Computed values

- hydrogen in-diffusion at Mo(100), from the most stable adsorbed state of H to its most stable absorbed state at depth ≤ 2.15 Å, at 1.3 atoms/nm², tunneling ignored: BEEF-vdW + harmonic transition-state theory on rescaled rev-vdW-DF2 geometries and vibrations (remark: the same calculation in rev-vdW-DF2 missed its lab check; rough, as the saddle is mainly a motion of other atoms) log10 of the rate constant in s⁻¹ (200 °C) -1.5, log10 of the rate constant in s⁻¹ (300 °C) 1.0, log10 of the rate constant in s⁻¹ (400 °C) 2.8
- an O vacancy with added F near the interface of amorphous La2O3 on amorphous SiO2, 1.8 Å into the amorphous La2O3 from interface 1: HSE06 (remark: one site in one model; the defect moves or rebonds away from this site; a lower structure may be missing; includes a wider rearrangement of the stack; not checked against measurements) binding energy (positive if bound) relative to interstitial F 5.2 Å into the amorphous La2O3 (Fermi level at mid-gap of amorphous La2O3) 0.16 eV
- gas-phase reaction between W(CH$_{3}$)$_{6}$ and NH$_{2}$ yielding W(CH$_{2}$)(CH$_{3}$)$_{5}$ and NH$_{3}$ by abstraction: r²SCAN-D4//ωB97X-D3(BJ) (remark: the same calculation in ωB97M-V missed its lab check on activation energies) activation enthalpy at 298 K (from separated reactants, doublet path) -5.5 kJ/mol
- β-Si$_{3}$N$_{4}$(0001) (NH$_{2}$: 6.0/nm², NH: 6.0/nm²), reaction N-H* + SiH2(NMe2)2 → N-SiH2(NMe2)* + HNMe2 (first ligand exchange), periodic cell with a 1.50 nm² cross section: HSE06-D3(BJ)//r²SCAN+rVV10 calculated gap of the thin slab with its surface states (before the step) 4.14 eV, highest occupied level of the slab (before the step, relative to vacuum) -4.87 eV, lowest unoccupied level of the slab (before the step, relative to vacuum) -0.73 eV, calculated gap of the thin slab with its surface states (at the transition state) 4.36 eV, calculated gap of the thin slab with its surface states (after the step, with any gaseous product gone) 4.26 eV, highest occupied level of the slab (after the step, with any gaseous product gone, relative to vacuum) -5.10 eV
- Ti adatom on freestanding 1L-WS$_{2}$ (2H, biaxial strain ε = +2%): HSE06 (remark: such sites, shapes and spins missed their lab check) net spin moment (charge +2) 2 μB, distance from the Ti atom to its nearest neighbour, S (charge +2) 2.44 Å, height of the Ti atom above the sheet's outer atomic plane (charge +2) 1.53 Å, Bader charge of the Ti atom (charge +2) 1.43 e, net spin moment (charge +1) 3 μB, distance from the Ti atom to its nearest neighbour, S (charge +1) 2.48 Å
- single Sn adatom on clean tetragonal W$_{2}$N(001) (β-Mo$_{2}$N structure): rev-vdW-DF2 (remark: the surface is metastable, as it has a lower form) distance to the nearest N atom (at the easiest hop's saddle) 2.53 Å, height above the clean surface's outermost atom (at the easiest hop's saddle) 2.04 Å, Bader charge (at the easiest hop's saddle) 0.15 e, magnitude of its Hirshfeld spin moment (at the easiest hop's saddle) 0.00 μB
- otherwise H-covered cubic SiC(001)-2×1 (3C polytype), reaction PH2* → PH* + H* (decomposition of an adsorbed fragment; the group's H moves to a surface Si atom that is bonded to its site) at the two atoms of one dimer (Si-PH2 and bare Si), 1.52 nm² slab cell: r²SCAN+rVV10 (remark: the reference surface relaxed to a lower form) zero-point correction to the activation barrier -0.12 eV, zero-point correction to the reaction energy -0.03 eV
- (10-10) surface of GaN with one NH$_{2}$ group bonded to each outermost gallium and one hydrogen atom to each outermost nitrogen, band of the scissor of NH2 bonded to Ga and Hf (mixed with the scissor of NH2 bonded to Ga; one mode per cell) at the reacting site after the step N-H* + HfCl4 → N-HfCl3* + HCl, lateral cell size 1.0 nm²: r²SCAN+rVV10 (remark: the product may have lower forms) harmonic wavenumber 1544 cm-1, harmonic wavenumber with D in place of H 1133 cm-1
- surface reaction SiH$_{3}$N(C(CH$_{3}$)(NCH(CH$_{3}$)$_{2}$))(CH(CH$_{3}$)$_{2}$)(ads) → iPr-amd(ads) + SiH$_{3}$(ads) on Cu(111), iPr-amd: N,N'-diisopropylacetamidinate: harmonic transition-state theory on optB88-vdW//rev-vdW-DF2 (remark: the same calculation in rev-vdW-DF2 missed its lab check on barriers; a lower, chelated state may have been missed) log10 of the forward rate constant in s⁻¹ (200 °C) 7.3, log10 of the forward rate constant in s⁻¹ (300 °C) 8.3, log10 of the forward rate constant in s⁻¹ (400 °C) 8.9
- Ga$_{2}$S$_{2}$Se monolayer, α-In$_{2}$Se$_{3}$ structure, sulfur-gallium-selenium-gallium-sulfur from the bottom, optimized from a polar initial structure, lower metal tetrahedrally and upper metal octahedrally coordinated: GGA-PBEsol (remark: not checked against measurements) valence band maximum relative to the vacuum above -6.160 eV, conduction band minimum relative to the vacuum above -5.214 eV
- ordered In$_{0.25}$Al$_{0.75}$As in P-43m, cobalt at the indium position (Co$_\text{In}$), atomically ordered alloy: r²SCAN with HSE06 band edges (remark: a charge may not be stable; this method missed its lab check) highest stable charge 1 e
- the reactant complex of the gas-phase oxidative addition Ru(CH2CHCH2)2 + CH3CH2I → Ru(CH2CHCH2)2(C2H5)I, singlet: PW6B95-D3(BJ)//ωB97X-D3(BJ) (remark: not checked against measurements) enthalpy at 298 K relative to the separated reactants -76.3 kJ/mol
- amorphous InGaZnO4, In atom (neighbours O at 2.05, 2.11, 2.15, 2.17, 2.31 and 2.59 Å; nearest metal Zn at 3.06 Å; 5.27 Å from the defect) at an O vacancy holding one H (charge 0; as H on metal; the missing O was bonded to 1 In, 1 Ga and 1 Zn; nearest metals Ga at 1.9 Å, Zn at 1.9 Å, In at 2.5 Å, Ga at 2.6 Å and In at 2.9 Å): r²SCAN (remark: a learned potential made the glass; it may ionize in a larger cell; this form is never the stable one in HSE06) net s spin on the atom (in its PAW sphere) 0.004 electrons, net p spin on the atom (in its PAW sphere) 0.002 electrons, net d spin on the atom (in its PAW sphere) 0.000 electrons
- amorphous In-Ga oxide (In:Ga = 1:5), O atom (bonded to 3 Ga at 1.80 to 2.01 Å), defect-free, quenched sample 7: LAK on r²SCAN geometries (remark: such values missed their lab check; a learned potential made the glass) quadrupole coupling C_Q of ¹⁷O 5.39 MHz
- zircon-type ZrSiO$_{4}$, gallium at the silicon position (Ga$_\text{Si}$): DD-RSH-CAM (remark: this method missed its lab check on levels) zero phonon line (electron capture at charge 0) 6.07 eV, relaxation energy (electron capture at charge 0) 1.54 eV, mean phonon energy (electron capture at charge 0) 55 meV, lower bound on the Huang Rhys factor (electron capture at charge 0) 28.1, classical barrier to nonradiative capture (electron capture at charge 0) 3.32 eV, emission peak if radiative (electron capture at charge 0) 4.53 eV
- cyclo[CH(SiH)CHCHCHCH]* + * → cyclo[CH(Si)CHCHCHCH]* + H* on Ni/Si-terminated NiSi(010), Miller indices referred to axes with b < a < c: rev-vdW-DF2 (remark: not checked against measurements) reaction energy (each species adsorbed separately) -0.01 eV